At the PBEsol level, K2MgH3F (space group Immm) shows an effective mass of electrons of 0.52 m0.
According to HSE06+D3, a two-dimensional crystal of La₂SeF₂Cl₂ (space group R3̄m) (1-layer) has an effective mass of electrons of 0.50 m0.
According to r²SCAN, pyrochlore-type indium disilicate has an effective mass of electrons of 0.30 m0.
At the PBEsol level, Ag₂SrTe₂ (space group C2/c) shows an effective mass of electrons of 0.34 m0.
At the r²SCAN level, Ca₂Cs₄Cl₄I₃Br (space group Amm2) shows an effective mass of electrons of 0.50 m0.
At the r²SCAN level, HfAgKS₃ (space group Cmcm) (remark: doubtful) shows an effective mass of electrons of 0.73 m0.
According to HSE06+D3(BJ), ordered AtBr₂.₅Cl₀.₅ (space group Cm) (remark: doubtful: it relaxed to a cell whose proportions differ from the given one's by over 8%) has an effective mass of electrons of 0.67 m0.
According to r²SCAN, Cu4Zn2TiGeS8 (space group Pm) (remark: doubtful) has an effective mass of electrons of 1.85 m0.